Relaxed structures from a DFT study of an O vacancy near the interface of Al2O3 on Ge(001)

They can include metastable forms and reference structures, such as a clean host or a free molecule. Learned potentials proposed many of the starting structures, and made any amorphous part.

A periodic cell (Al52Ge96H4O89, charge -1, net moment 1 μB), relaxed in r2SCAN:
241
Lattice="11.3521 0 0 0 11.3521 0 0.9681 0.4424 29.8057" pbc="T T T"
Ge 4.175 4.018 0.092
O 8.526 8.733 0.085
Ge 5.021 10.507 0.474
Ge 2.22 1.927 0.552
Ge 7.423 1.435 0.712
Ge 10.617 4.803 0.756
Ge 1.081 6.496 0.812
Ge 7.473 7.408 0.832
Ge 9.878 9.708 0.89
Ge 5.818 2.958 1.794
Ge 3.112 5.6 1.821
Ge 3.29 0.178 1.927
Ge 0.331 2.923 1.891
Ge 5.839 8.734 2.009
Ge 8.835 5.777 2.087
Ge 0.215 8.417 2.08
Ge 8.743 0.058 2.197
Ge 7.267 4.335 3.307
Ge 4.425 7.154 3.28
Ge 1.736 10.023 3.261
Ge 4.609 1.545 3.446
Ge 10.271 1.528 3.391
Ge 1.756 4.268 3.417
Ge 7.331 9.968 3.549
Ge 10.157 7.172 3.614
Ge 5.912 5.8 4.749
Ge 0.344 0.089 4.774
Ge 8.75 2.932 4.754
Ge 0.304 5.69 4.846
Ge 3.066 8.579 4.761
Ge 5.953 0.102 4.89
Ge 3.146 2.9 4.867
Ge 8.759 8.603 4.975
Ge 10.181 4.32 6.226
Ge 4.54 4.377 6.235
Ge 1.676 7.177 6.245
Ge 4.493 10.002 6.216
Ge 1.718 1.489 6.269
Ge 7.389 1.526 6.267
Ge 7.313 7.155 6.286
Ge 10.24 10.065 6.253
Ge 8.82 0.12 7.683
Ge 0.254 2.918 7.65
Ge 5.953 2.955 7.663
Ge 8.785 5.748 7.66
Ge 3.116 5.776 7.661
Ge 0.264 8.604 7.666
Ge 5.915 8.62 7.665
Ge 3.123 11.416 7.675
Ge 4.541 1.511 9.089
Ge 10.221 1.53 9.114
Ge 7.388 4.344 9.089
Ge 1.681 4.354 9.077
Ge 4.514 7.206 9.083
Ge 10.187 7.185 9.1
Ge 1.686 10.022 9.075
Ge 7.365 10.039 9.08
Ge 3.07 2.9 10.5
Ge 8.791 2.937 10.526
Ge 5.972 5.798 10.453
Ge 11.633 5.782 10.527
Ge 3.086 8.614 10.488
Ge 8.767 8.617 10.518
Ge 5.992 11.487 10.53
Ge 11.659 11.463 10.492
Ge 4.541 4.368 11.804
Ge 10.235 4.323 11.942
Ge 7.332 7.19 11.946
Ge 4.495 10.056 11.864
Ge 10.21 10.088 11.876
Ge 1.669 1.496 12.002
Ge 7.42 1.54 12.006
Ge 1.682 7.247 11.961
Ge 3.162 5.758 13.243
Ge 5.92 3.029 13.298
Ge 8.813 5.762 13.316
Ge 5.858 8.653 13.296
Ge 11.612 8.748 13.346
Ge 3.13 11.414 13.389
Ge 8.936 11.494 13.409
Ge 11.54 2.848 13.454
Ge 1.789 4.303 14.636
Ge 7.338 10.08 14.604
Ge 4.639 1.483 14.722
Ge 4.461 7.193 14.745
Ge 10.178 7.29 14.679
Ge 7.435 4.315 14.771
Ge 1.628 10.146 14.915
Ge 10.113 1.611 15.144
Ge 11.753 5.873 15.832
Ge 6.443 0.494 15.98
Ge 6.251 6.058 15.988
Ge 8.553 8.572 16.025
Ge 3.101 2.791 16.101
Ge 2.772 8.356 16.146
Ge 7.936 2.472 16.369
Ge 0.561 0.44 16.567
O 7.458 7.239 16.68
O 1.479 7.061 16.827
H 11.037 5.181 17.006
O 1.765 1.912 17.095
O 6.379 3.156 17.379
O 9.106 9.494 17.377
H 5.928 11.513 17.367
O 3.587 9.118 17.459
O 3.577 3.555 17.645
O 5.762 5.862 17.721
O 8.709 2.338 18.06
O 11.703 11.011 18.093
O 6.479 9.165 18.197
Al 5.245 4.234 18.394
Al 6.598 7.357 18.545
Al 1.845 3.157 18.573
Al 0.992 6.774 18.59
Al 4.783 9.187 18.684
O 1.687 5.104 18.818
Al 7.056 2.437 18.979
O 11.414 3.072 18.986
Al 8.351 9.381 18.986
O 5.781 1.305 19.22
O 1.275 8.341 19.196
O 10.754 6.223 19.336
O 8.139 7.585 19.395
Al 11.699 9.794 19.391
Al 9.869 2.234 19.542
O 5.059 7.696 19.582
O 6.615 3.979 19.732
O 4.367 4.788 19.827
O 10.064 9.175 19.838
O 4.458 10.421 19.909
Al 11.207 4.594 20.037
O 7.715 10.675 20.039
O 2.491 3.024 20.229
Al 6.03 11.312 20.204
Al 2.713 4.942 20.339
Al 9.789 7.449 20.332
O 8.11 1.912 20.354
O 10.26 0.717 20.571
O 9.773 3.758 20.687
O 1.357 10.724 20.698
Al 5.629 4.449 21.136
O 2.966 6.589 21.098
Al 3.1 10.511 21.075
O 1.065 4.982 21.291
Al 4.533 7.522 21.28
Al 8.529 0.337 21.364
Al 8.411 3.143 21.614
Al 11.618 0.462 21.668
O 5.666 6.148 21.696
O 11.178 7.399 21.728
O 8.788 6.987 21.82
Al 2.721 2.413 21.88
Al 1.405 6.629 21.939
O 3.462 0.683 22.005
O 3.514 9.028 21.987
O 6.289 11.563 21.974
O 4.571 3.321 22.059
O 6.267 8.541 22.099
O 0.972 1.913 22.343
Al 7.084 7.001 22.281
O 7.268 4.231 22.352
O 8.805 1.699 22.591
O 8.508 10.364 22.69
Al 4.93 0.642 23.043
Al 10.047 7.123 23.065
Al 6.772 9.886 23.122
O 11.276 10.916 23.174
O 2.583 3.276 23.506
O 1.727 6.717 23.602
Al 3.853 9.124 23.742
Al 4.307 3.488 23.808
O 5.122 10.418 23.844
O 7.407 6.467 23.953
Al 9.765 10.277 23.995
Al 0.91 2.709 24.083
Al 7.128 4.606 24.115
O 10.391 5.8 24.236
O 10.001 8.477 24.186
O 4.848 1.859 24.305
Al 8.863 1.864 24.305
O 4.472 7.64 24.287
O 10.297 2.916 24.448
O 5.317 4.805 24.506
O 7.378 2.794 24.616
O 2.593 10.05 24.641
Al 1.051 10.948 24.586
Al 12.136 5.939 24.738
O 7.145 9.15 24.844
O 9.026 11.599 25.014
O 1.321 1.262 25.095
O 0.88 4.257 25.21
Al 9.947 4.421 25.417
Al 4.924 6.407 25.365
Al 7.66 7.496 25.376
O 11.218 10.09 25.597
O 8.17 4.75 25.693
Al 10.718 8.286 25.957
Al 5.179 1.494 26.05
O 6.584 0.41 26.197
O 12.007 6.998 26.15
Al 6.436 10.001 26.296
O 3.736 0.594 26.448
Al 7.304 3.296 26.384
O 6.338 6.908 26.438
O 9.051 7.666 26.424
Al 3.257 10.169 26.376
O 2.789 3.108 26.646
O 3.726 5.952 26.572
Al 2.153 1.456 26.841
O 5.624 3.029 26.813
Al 8.401 11.71 26.761
O 2.762 8.53 26.949
O 8.498 2.18 26.968
Al 0.926 3.854 26.994
O 4.89 9.608 26.95
O 10.463 4.071 27.074
O 1.708 10.984 27.25
Al 2.133 6.872 27.26
O 7.933 9.989 27.336
O 11.957 2.195 27.544
Al 3.527 4.428 27.455
Al 11.281 10.593 27.468
O 10.003 0.419 27.584
O 10.719 8.93 27.67
Al 10.147 2.293 27.815
O 1.842 5.104 27.856
Al 8.988 8.689 27.978
Al 6.418 6.774 28.256
Al 3.87 8.601 28.437
O 6.395 5.111 28.777
O 2.684 1.37 28.95
O 7.989 7.473 28.893
H 5.595 10.431 28.924
O 2.479 7.369 28.964
O 5.204 7.687 29.014
Al 2.161 11.06 29.031
H 11.001 5.015 29.18
O 11.789 10.808 29.332
O 9.601 2.573 29.477
O 3.314 9.916 29.457
O 7.31 0.695 29.701

A periodic cell (Al52Ge96H4O89, charge -1, net moment 1 μB), relaxed in r2SCAN:
241
Lattice="11.3521 0 0 0 11.3521 0 0.9681 0.4424 29.8057" pbc="T T T"
O 8.428 8.572 0.019
Ge 4.97 10.546 0.438
Ge 3.954 3.877 0.463
Ge 2.156 1.956 0.616
Ge 7.44 1.411 0.672
Ge 10.57 4.8 0.754
Ge 1.026 6.491 0.817
Ge 7.321 7.29 0.791
Ge 9.798 9.591 0.834
Ge 5.934 2.981 1.822
Ge 3.277 0.219 1.942
Ge 0.27 2.938 1.928
Ge 2.991 5.615 1.958
Ge 5.765 8.73 1.958
Ge 8.79 5.775 2.089
Ge 0.177 8.405 2.082
Ge 8.717 11.345 2.146
Ge 1.706 10.039 3.249
Ge 4.401 7.168 3.307
Ge 10.23 1.478 3.376
Ge 4.605 1.587 3.449
Ge 7.289 4.348 3.373
Ge 1.655 4.256 3.505
Ge 7.273 9.949 3.518
Ge 10.112 7.177 3.618
Ge 0.323 0.085 4.777
Ge 8.754 2.909 4.77
Ge 5.894 5.811 4.771
Ge 3.037 8.6 4.761
Ge 5.935 0.112 4.881
Ge 3.127 2.912 4.893
Ge 0.238 5.709 4.897
Ge 8.716 8.616 4.967
Ge 4.471 10.014 6.217
Ge 1.7 1.482 6.277
Ge 7.376 1.519 6.275
Ge 10.152 4.303 6.263
Ge 4.523 4.39 6.254
Ge 1.653 7.194 6.255
Ge 7.296 7.165 6.302
Ge 10.214 10.065 6.254
Ge 8.808 0.122 7.693
Ge 0.257 2.925 7.662
Ge 5.943 2.958 7.667
Ge 3.097 5.794 7.67
Ge 8.766 5.752 7.674
Ge 5.901 8.639 7.668
Ge 11.593 8.614 7.675
Ge 3.113 11.423 7.682
Ge 4.531 1.518 9.096
Ge 10.215 1.536 9.119
Ge 7.373 4.348 9.101
Ge 1.674 4.362 9.089
Ge 4.503 7.222 9.089
Ge 10.176 7.187 9.109
Ge 1.673 10.03 9.082
Ge 7.354 10.046 9.091
Ge 3.07 2.912 10.508
Ge 8.788 2.945 10.532
Ge 5.961 5.81 10.46
Ge 11.634 5.795 10.533
Ge 3.077 8.625 10.497
Ge 8.763 8.626 10.523
Ge 5.991 11.501 10.535
Ge 11.653 11.474 10.502
Ge 4.537 4.376 11.815
Ge 10.236 4.334 11.946
Ge 4.494 10.069 11.869
Ge 10.209 10.093 11.884
Ge 1.669 1.508 12.01
Ge 7.419 1.547 12.015
Ge 7.331 7.201 11.95
Ge 1.68 7.253 11.972
Ge 5.931 3.047 13.299
Ge 3.17 5.772 13.25
Ge 8.816 5.774 13.316
Ge 5.862 8.665 13.299
Ge 11.622 8.764 13.348
Ge 3.133 11.429 13.394
Ge 8.941 11.504 13.413
Ge 11.542 2.862 13.461
Ge 1.797 4.315 14.64
Ge 7.344 10.088 14.609
Ge 4.653 1.497 14.718
Ge 10.189 7.301 14.672
Ge 7.449 4.323 14.775
Ge 4.475 7.201 14.751
Ge 1.637 10.157 14.923
Ge 10.13 1.607 15.153
Ge 11.761 5.886 15.833
Ge 6.455 0.508 15.981
Ge 6.275 6.072 15.988
Ge 8.572 8.581 16.022
Ge 3.126 2.811 16.098
Ge 2.788 8.368 16.147
Ge 7.966 2.475 16.367
Ge 0.594 0.459 16.573
O 7.488 7.243 16.689
O 1.487 7.076 16.827
H 11.045 5.199 17.01
O 1.8 1.932 17.107
O 6.412 3.167 17.376
O 9.137 9.493 17.377
H 5.924 11.515 17.359
O 3.607 9.118 17.467
O 3.607 3.578 17.642
O 5.781 5.875 17.72
O 8.742 2.346 18.066
O 11.728 11.025 18.096
O 6.509 9.168 18.196
Al 5.275 4.244 18.389
Al 6.627 7.361 18.547
Al 1.879 3.174 18.57
Al 1.012 6.789 18.587
Al 4.813 9.191 18.682
O 1.714 5.122 18.824
Al 7.093 2.456 18.979
O 11.448 3.087 18.983
Al 8.377 9.385 18.98
O 5.809 1.335 19.228
O 1.298 8.352 19.206
O 10.779 6.233 19.344
O 8.163 7.593 19.408
Al 11.723 9.808 19.39
Al 9.906 2.243 19.535
O 5.09 7.705 19.591
O 6.651 4.002 19.717
O 4.396 4.79 19.831
O 10.089 9.185 19.842
O 4.493 10.439 19.894
Al 11.245 4.606 20.038
O 7.747 10.689 20.022
O 2.518 3.041 20.231
Al 6.065 11.328 20.188
Al 2.744 4.962 20.339
Al 9.817 7.459 20.335
O 8.141 1.923 20.361
O 10.297 0.72 20.558
O 9.819 3.76 20.694
O 1.387 10.742 20.694
Al 5.666 4.449 21.124
O 3.005 6.604 21.107
Al 3.132 10.533 21.052
Al 8.562 0.34 21.349
O 1.098 5.004 21.297
Al 4.572 7.537 21.294
Al 8.468 3.136 21.624
Al 11.649 0.475 21.666
O 5.696 6.145 21.696
O 11.211 7.421 21.733
O 8.825 6.983 21.832
Al 2.755 2.415 21.87
Al 1.441 6.654 21.937
O 3.503 0.695 21.996
O 3.539 9.061 21.971
O 6.339 11.573 21.961
O 4.628 3.296 22.052
O 6.304 8.541 22.079
O 7.314 4.237 22.326
Al 7.117 6.998 22.268
O 1.013 1.916 22.351
O 8.895 1.684 22.584
O 8.538 10.35 22.673
Al 4.98 0.661 23.022
Al 10.09 7.119 23.067
Al 6.803 9.878 23.111
O 11.32 10.924 23.18
O 2.626 3.286 23.496
O 1.76 6.75 23.602
Al 3.879 9.171 23.719
Al 4.348 3.467 23.792
O 5.168 10.436 23.829
O 7.406 6.452 23.948
Al 9.806 10.261 23.955
Al 0.961 2.723 24.091
Al 7.159 4.599 24.081
O 10.449 5.795 24.232
O 4.515 7.664 24.174
O 10.021 8.473 24.192
O 4.886 1.849 24.314
Al 8.95 1.844 24.3
O 10.371 2.92 24.45
O 7.441 2.774 24.526
O 5.337 4.79 24.485
Al 1.087 10.974 24.604
Al 0.846 5.947 24.742
O 2.639 10.087 24.652
O 7.144 9.108 24.847
O 9.087 11.56 24.992
O 1.384 1.29 25.116
O 0.963 4.271 25.234
Al 4.876 6.407 25.246
Al 10.003 4.428 25.411
Al 7.62 7.449 25.39
O 11.283 10.068 25.608
O 8.212 4.723 25.66
Al 10.699 8.271 25.947
Al 5.246 1.482 26.055
O 12.005 7.012 26.147
O 6.648 11.736 26.178
Al 7.398 3.221 26.271
Al 6.455 9.985 26.287
O 3.593 6.055 26.382
O 6.255 6.828 26.424
O 9.029 7.589 26.416
Al 3.278 10.216 26.387
O 3.784 0.63 26.492
Al 8.465 11.658 26.733
O 8.624 2.145 26.83
O 5.78 2.975 26.798
O 2.906 3.181 26.768
Al 2.221 1.518 26.879
O 4.897 9.611 26.92
Al 1 3.913 27.031
O 2.72 8.614 27.004
O 10.518 4.107 27.073
Al 2.111 6.939 27.249
O 7.945 9.935 27.333
O 1.724 11.041 27.272
Al 3.624 4.619 27.432
O 12.011 2.245 27.547
Al 11.301 10.546 27.454
O 10.049 11.755 27.582
O 10.664 8.902 27.65
Al 10.205 2.292 27.773
O 1.907 5.175 27.9
Al 8.931 8.571 27.974
Al 6.108 6.719 28.216
O 5.084 5.1 28.532
Al 3.788 8.664 28.508
O 7.811 7.26 28.851
H 5.543 10.508 28.873
O 2.668 1.407 28.996
O 2.448 7.414 28.985
O 5.16 7.808 29.08
Al 2.118 11.101 29.054
H 10.984 4.996 29.167
O 11.759 10.731 29.323
O 9.559 2.591 29.4
O 3.283 9.984 29.526
O 7.274 0.724 29.668

A periodic cell (Al52Ge96H4O89, charge +2), relaxed in r2SCAN:
241
Lattice="11.3521 0 0 0 11.3521 0 0.9681 0.4424 29.8057" pbc="T T T"
O 8.51 8.681 0.089
Ge 5.03 10.499 0.444
Ge 2.32 2.026 0.497
Ge 4.254 3.945 0.455
Ge 7.474 1.388 0.708
Ge 10.657 4.785 0.809
Ge 1.114 6.485 0.805
Ge 7.447 7.363 0.813
Ge 9.89 9.645 0.852
Ge 3.321 0.22 1.885
Ge 0.43 2.932 1.921
Ge 5.98 2.917 1.942
Ge 3.109 5.623 1.928
Ge 5.851 8.732 1.999
Ge 8.859 5.782 2.099
Ge 0.266 8.415 2.076
Ge 8.808 11.368 2.192
Ge 1.778 10.053 3.223
Ge 4.469 7.174 3.304
Ge 10.334 1.509 3.365
Ge 7.362 4.347 3.381
Ge 4.634 1.525 3.468
Ge 1.77 4.282 3.486
Ge 7.349 9.967 3.532
Ge 10.19 7.187 3.604
Ge 0.387 0.078 4.784
Ge 8.841 2.924 4.785
Ge 5.946 5.805 4.785
Ge 3.098 8.611 4.765
Ge 5.986 0.095 4.916
Ge 3.186 2.903 4.905
Ge 0.318 5.708 4.89
Ge 8.787 8.61 4.978
Ge 1.71 7.2 6.239
Ge 4.527 10.003 6.23
Ge 10.271 10.067 6.249
Ge 1.749 1.485 6.274
Ge 7.437 1.523 6.26
Ge 10.227 4.32 6.263
Ge 4.581 4.379 6.253
Ge 7.351 7.162 6.294
Ge 8.854 0.117 7.698
Ge 0.303 2.917 7.684
Ge 6.002 2.955 7.678
Ge 3.145 5.791 7.673
Ge 8.814 5.751 7.686
Ge 0.295 8.613 7.682
Ge 5.945 8.618 7.688
Ge 3.155 11.419 7.695
Ge 4.579 1.513 9.086
Ge 10.248 1.533 9.119
Ge 7.419 4.347 9.101
Ge 1.723 4.363 9.084
Ge 4.542 7.208 9.092
Ge 10.22 7.192 9.101
Ge 1.716 10.025 9.079
Ge 7.393 10.04 9.083
Ge 3.121 2.913 10.514
Ge 8.818 2.936 10.547
Ge 5.996 5.797 10.476
Ge 11.661 5.786 10.537
Ge 3.11 8.616 10.51
Ge 8.796 8.625 10.533
Ge 6.012 11.481 10.545
Ge 11.687 11.466 10.508
Ge 4.578 4.37 11.827
Ge 10.267 4.325 11.939
Ge 7.356 7.198 11.947
Ge 4.517 10.055 11.872
Ge 10.242 10.088 11.878
Ge 1.714 1.495 11.986
Ge 7.439 1.533 12.007
Ge 1.707 7.241 11.962
Ge 5.947 3.015 13.331
Ge 3.185 5.757 13.266
Ge 8.846 5.771 13.323
Ge 5.879 8.654 13.322
Ge 11.581 2.854 13.448
Ge 11.626 8.741 13.358
Ge 3.149 11.416 13.409
Ge 8.952 11.491 13.422
Ge 1.81 4.301 14.645
Ge 7.364 10.075 14.617
Ge 4.654 1.471 14.748
Ge 10.2 7.289 14.694
Ge 7.472 4.323 14.761
Ge 4.476 7.198 14.75
Ge 1.635 10.138 14.899
Ge 10.145 1.622 15.098
Ge 11.768 5.863 15.844
Ge 6.436 0.449 16.015
Ge 6.277 6.057 16.01
Ge 8.57 8.565 16.047
Ge 3.11 2.788 16.115
Ge 2.764 8.348 16.174
Ge 7.85 2.48 16.429
Ge 0.574 0.456 16.585
O 7.481 7.23 16.679
O 1.49 7.055 16.829
H 11.045 5.17 17.01
O 1.757 1.917 17.094
O 6.361 3.158 17.368
O 9.107 9.497 17.389
H 5.923 11.515 17.414
O 3.576 9.143 17.458
O 3.57 3.562 17.648
O 5.764 5.863 17.725
O 8.68 2.328 18.075
O 11.688 11.015 18.084
O 6.466 9.151 18.188
Al 5.216 4.245 18.408
Al 1.816 3.172 18.579
Al 0.977 6.775 18.602
Al 6.575 7.358 18.582
Al 4.773 9.191 18.689
O 1.669 5.105 18.816
Al 7.037 2.439 19.015
O 11.385 3.08 18.979
Al 8.343 9.383 18.999
O 5.766 1.301 19.196
O 1.262 8.352 19.173
O 10.735 6.227 19.334
O 8.121 7.588 19.413
Al 11.681 9.795 19.392
Al 9.852 2.238 19.557
O 5.031 7.695 19.582
O 6.568 3.983 19.714
O 4.334 4.792 19.834
O 10.05 9.174 19.845
O 4.452 10.435 19.899
Al 11.181 4.6 20.041
O 7.704 10.69 20.024
O 2.462 3.027 20.225
Al 6.021 11.317 20.199
Al 2.685 4.948 20.348
Al 9.77 7.446 20.337
O 8.082 1.926 20.392
O 10.238 0.711 20.55
O 9.754 3.763 20.698
O 1.342 10.734 20.678
Al 5.595 4.441 21.142
O 2.941 6.595 21.102
Al 3.086 10.531 21.054
O 1.04 4.989 21.294
Al 4.508 7.528 21.287
Al 8.503 0.345 21.371
Al 11.594 0.453 21.649
Al 8.416 3.139 21.656
O 5.64 6.145 21.687
O 11.162 7.407 21.721
O 8.773 6.962 21.836
Al 2.707 2.41 21.864
Al 1.386 6.637 21.94
O 3.459 0.691 22.003
O 3.484 9.045 21.955
O 6.305 11.593 21.961
O 4.519 3.311 22.07
O 6.259 8.549 22.054
O 0.954 1.896 22.333
O 7.211 4.214 22.324
Al 7.057 7.005 22.262
O 8.904 1.704 22.61
O 8.483 10.348 22.665
Al 4.944 0.656 23.033
Al 10.045 7.12 23.055
Al 6.753 9.866 23.112
O 11.27 10.891 23.157
O 2.518 3.302 23.499
O 1.69 6.735 23.607
Al 3.837 9.156 23.695
Al 4.251 3.432 23.829
O 5.117 10.422 23.815
O 7.31 6.455 23.943
Al 9.748 10.253 23.93
Al 0.891 2.672 24.049
Al 7.024 4.595 24.078
O 10.41 5.784 24.245
O 4.496 7.667 24.166
O 9.981 8.467 24.178
O 4.868 1.846 24.313
Al 8.949 1.872 24.335
O 7.447 2.808 24.534
O 10.387 3.017 24.491
O 5.222 4.782 24.518
O 2.582 10.049 24.628
Al 1.032 10.923 24.574
Al 12.132 5.984 24.778
O 7.103 9.112 24.837
O 9.074 11.565 24.976
O 1.291 1.254 25.071
Al 4.863 6.442 25.275
Al 9.754 4.517 25.369
Al 7.56 7.45 25.392
O 1.163 4.377 25.464
O 11.236 10.053 25.609
O 8.024 4.796 25.658
Al 10.643 8.294 25.941
Al 5.135 1.539 26.106
O 11.94 7.047 26.17
O 6.575 11.733 26.16
O 3.231 2.927 26.338
Al 7.361 3.23 26.309
O 3.434 6.123 26.261
Al 6.388 9.986 26.267
O 8.984 7.62 26.402
Al 3.238 10.189 26.351
O 3.742 0.535 26.475
Al 2.82 4.533 26.486
O 6.213 6.868 26.465
Al 2.176 1.529 26.733
O 8.643 2.129 26.744
Al 8.387 11.639 26.681
O 5.837 2.893 26.927
O 4.85 9.544 26.924
O 2.634 8.662 27.033
O 10.179 4.3 27.052
Al 11.846 4.113 27.213
O 1.647 11.112 27.238
Al 2.058 7.003 27.259
O 7.894 9.951 27.317
O 11.913 2.386 27.461
Al 11.282 10.534 27.451
O 9.986 11.699 27.588
O 10.647 8.9 27.667
Al 10.119 2.144 27.783
O 1.777 5.119 27.808
Al 8.917 8.629 27.951
Al 6.268 6.746 28.302
Al 3.849 8.696 28.452
O 2.644 1.516 28.927
O 6.05 5.113 28.906
O 7.918 7.405 28.894
H 5.627 10.435 28.882
O 2.493 7.371 28.967
Al 2.147 11.178 28.986
O 5.167 7.785 29.072
H 11.011 4.951 29.247
O 11.788 10.792 29.319
O 9.561 2.557 29.396
O 3.295 10.032 29.456
O 7.329 0.689 29.72
